DFT results

Compound  Case  Theory  Remark  Thermodynamic charge transition level ε(+3/+2) referenced to the Al0.25Ga0.75N valence band maximum [eV]
•N≡Ga2Al dangling bond with an added F, near the interface of Si3N4 on polar-face Al0.25Ga0.75N  in the Al0.25Ga0.75N, 1.1 Å away from interface 2 with Si3N4, nitrogen face (000-1)  HISS  one site in one model; one charge is only metastable; a lower structure may be missing; a nearby site is lower; a lower state of another sort isn't counted; involves a charge at which the stack's own anions bond to each other; the carrier is trapped on other atoms nearby; the same calculation in HSE06 missed its lab check  -0.75